pentacopper silicide (Cu5Si) (P-62m) by r2SCAN (remark: −0.87 eV on another face) → adsorption energy of H less that of CH3 by r2SCAN -1.14 eV